DFT results

La2NbReN6 [R3]
functional: r2SCAN
electronic part of the relative permittivity at the r²SCAN level: 12.64

BeCN2 [I-4m2]
functional: r2SCAN
electronic part of the relative permittivity at the r²SCAN level: 3.48

RbLiBeF4 [P63, hexagonal]
functional: r2SCAN
electronic part of the relative permittivity at the r²SCAN level: 1.84

Pb2Ac2O7 [Fd-3m]
functional: r2SCAN
electronic part of the relative permittivity at the r²SCAN level: 5.17

CsLuBiF7 [Cmcm, orthorhombic]
functional: r2SCAN
electronic part of the relative permittivity at the r²SCAN level: 2.43

K3Na2Se4I [R-3m, rhombohedral]
functional: r2SCAN
electronic part of the relative permittivity at the r²SCAN level: 3.37

CaIn2P2 [P63/mmc, hexagonal]
functional: r2SCAN
electronic part of the relative permittivity at the r²SCAN level: 10.02

antiperovskite Ca3PN [Pnma, orthorhombic]
functional: r2SCAN
electronic part of the relative permittivity at the r²SCAN level: 6.69

NaH2BS3O12 [P1]
functional: r2SCAN
electronic part of the relative permittivity at the r²SCAN level: 2.30

Na2H2S3O10F2 [P21212, orthorhombic]
functional: r2SCAN
electronic part of the relative permittivity at the r²SCAN level: 2.09

RbICl2 (rubidium dichloroiodide) [R-3m, rhombohedral]
functional: r2SCAN
electronic part of the relative permittivity at the r²SCAN level: 3.32

Cs2PbO3 [Cmcm]
functional: r2SCAN
electronic part of the relative permittivity at the r²SCAN level: 3.73

MgP2O6 (magnesium metaphosphate) [I-42m, tetragonal]
functional: r2SCAN
electronic part of the relative permittivity at the r²SCAN level: 1.84

elpasolite Cs2NaScF6 [Fm-3m]
functional: r2SCAN
electronic part of the relative permittivity at the r²SCAN level: 2.29

KGe2N3 [Cmc21, orthorhombic]
functional: r2SCAN
electronic part of the relative permittivity at the r²SCAN level: 4.89

Lu2YN2I3 [C2/m, monoclinic]
functional: r2SCAN
electronic part of the relative permittivity at the r²SCAN level: 5.56

Sr2OTe [P4/nmm, tetragonal]
functional: r2SCAN
electronic part of the relative permittivity at the r²SCAN level: 4.77

PaOBr3 (protactinium oxytribromide) [C2/m, monoclinic]
functional: r2SCAN
electronic part of the relative permittivity at the r²SCAN level: 4.13

BaSiB2O6 [P21/c, monoclinic]
functional: r2SCAN
electronic part of the relative permittivity at the r²SCAN level: 2.86

La2PoI4 [C2/m, monoclinic]
functional: r2SCAN
electronic part of the relative permittivity at the r²SCAN level: 6.28

Ba3Cu2Ge7S18 [P1]
functional: r2SCAN
electronic part of the relative permittivity at the r²SCAN level: 6.30

CuScS2 [P3m1, trigonal]
functional: r2SCAN
electronic part of the relative permittivity at the r²SCAN level: 9.34

LiPO3 [Aem2]
functional: r2SCAN
electronic part of the relative permittivity at the r²SCAN level: 2.29

alpha-magnesium sesquicarbide
functional: r2SCAN
electronic part of the relative permittivity at the r²SCAN level: 5.15